According to HSE06, LiYSe2 (R-3m) has a computed smallest direct gap of 3.582 eV.
According to HSEsol, ScInGa2O6 (R3) (+0.75% biaxial strain in the (0001) plane) has a computed smallest direct gap of 4.448 eV.